r²SCAN gives HfTiGa3Sb (space group Cmcm) a crystal density of 8.53 g/cm^3, a cohesive energy of 4.16 eV/atom and a total DOS at the Fermi energy of 0.354 per eV per atom.

r²SCAN predicts that Na2LiAlH6 (space group Fm-3m) has a crystal density of 1.47 g/cm^3, a decomposition energy (negative if stable) of -10 meV/atom and a cohesive energy of 2.44 eV/atom. In the lab, it shows a density of 1.405 g/cm³.

r²SCAN predicts that Rb3PdF5 (space group P4/mbm) has a crystal density of 4.32 g/cm^3, a decomposition energy (negative if stable) of 8 meV/atom and a cohesive energy of 3.67 eV/atom.

r²SCAN predicts that LaGaGe (space group I41md) has a crystal density of 6.64 g/cm^3, a decomposition energy (negative if stable) of 10 meV/atom, a cohesive energy of 4.40 eV/atom and a total DOS at the Fermi energy of 0.30 per eV per atom.